| formula | system | method | remark | ΔF$_{el}$ relative to AbA BcB stacking (n$_{h}$ = 3×10¹³ cm⁻²) [meV per unit cell] | ΔF$_{el}$ relative to AbA BcB stacking (n$_{h}$ = 1×10¹³ cm⁻²) [meV per unit cell] | ΔF$_{el}$ relative to AbA BcB stacking (n$_{h}$ = 0.3×10¹³ cm⁻²) [meV per unit cell] | electronic free energy relative to AbA BcB stacking with no carriers [meV per unit cell] | electronic free energy minus that of the AbA BcB-stacked structure, both doped with 0.3×10¹³ electrons per square centimeter [meV per unit cell] | electronic free energy minus that of the AbA BcB-stacked structure, both doped with 1×10¹³ electrons per square centimeter [meV per unit cell] |
|---|---|---|---|---|---|---|---|---|---|
| parallel vdW bilayer with the lower WSe$_{2}$ layer on AbA sites and the upper MoSe$_{2}$ layer on CaC sites | bottom-up stacking notation, uppercase anions, strained into a commensurate 1×1 cell, clamped-ion calculation with symmetric dual-gate doping and 300 K carriers | rev-vdW-DF2 | not checked against measurements | 0.86 | 1.07 | 1.14 | 1.17 | 1.07 | 0.86 |